{"compound": "CoNdGe", "space_group": "P4/nmm, No. 129", "method": "r2SCAN", "remark": "4f moments left out", "largest atom-resolved magnetic moment [μ_B]": 1.50, "saturation magnetization [T]": 0.00, "magnitude of the spin polarisation P at the Fermi energy [%]": 0.0, "energy of the lowest non-ferromagnetic order relative to the ferromagnetic state [meV per magnetic atom]": -32}